DFT results

| compound | theory | remark | bond dissociation enthalpy (BDE) at 298 K [kJ mol⁻¹] |
|---|---|---|---|
| the gas-phase reaction Al(CH2Ph)Cl2 → AlCl2 + CH2Ph | CCSD(T)//PBE0-D3(BJ) | not checked against measurements | 293.4 |